FePd2Pt6 intermetallic (P4_2/mnm) was studied in r2SCAN, where its volume per atom equals 14.9 Å³ per atom.